Calculated properties

According to r2SCAN, monoclinic Ta2PtSn3 (P2/m) has a net magnetization of 0.0 Bohr magnetons per atom.

According to r2SCAN, KCoO2 (P1) has a net magnetization of 0.0 Bohr magnetons per atom.

According to r2SCAN+rVV10, orthorhombic LaAlSiS5 (P2_12_12_1) has a net magnetization of 0.0 Bohr magnetons per atom.

At the r2SCAN+rVV10 level, tetragonal CdSn2Sb2 (I4_1/amd) shows a net magnetization of 0.0 Bohr magnetons per atom.

At the r2SCAN+U+rVV10 level, orthorhombic MnRhO2(SeO3) (Pmma) shows a net magnetization of 0.4 Bohr magnetons per atom.

At the r2SCAN level, triclinic K14(TeSe2)(PO4)4 (P1) shows a net magnetization of 0.0 Bohr magnetons per atom.

At the r2SCAN level, orthorhombic Ni7B (Cmcm) shows a net magnetization of 0.4 Bohr magnetons per atom.

At the r2SCAN level, tetragonal Cu5ScO4 (P4/mmm) shows a net magnetization of 0.0 Bohr magnetons per atom.

At the r2SCAN level, trigonal ZnPtO2 (P3m1) (remark: the magnetic order is undecided) shows a net magnetization of 0.0 Bohr magnetons per atom.

According to r2SCAN, tetragonal DyVO4 (P4/nbm) (remark: 4f moments left out) has a net magnetization of 0.0 Bohr magnetons per atom.

According to HSE06, rhombohedral NaMn3AlO8 (R-3m) has a net magnetization of 0.0 Bohr magnetons per atom.

At the r2SCAN level, tetragonal Ba2CuSe3 (P4/nmm) shows a net magnetization of 0.0 Bohr magnetons per atom.

At the r2SCAN+rVV10 level, trigonal MgGeAs2 (P3m1) shows a net magnetization of 0.0 Bohr magnetons per atom.

At the r2SCAN+rVV10 level, hexagonal HfSe (P6_3/mmc) shows a net magnetization of 0.0 Bohr magnetons per atom.

According to r2SCAN+U, tetragonal VWO4 (I4_1md) has a net magnetization of 0.5 Bohr magnetons per atom.

According to r2SCAN+U, monoclinic In2CrO3 (Pm) has a net magnetization of 0.0 Bohr magnetons per atom.